DFT results

DFT-HSE06 predicts that Zr on W's site beside a vacancy of S in free-standing monolayer 2H-WS2 (remark: not checked against measurements) has a pairing energy (neutral defects, > 0 is attractive) of 0.27 eV.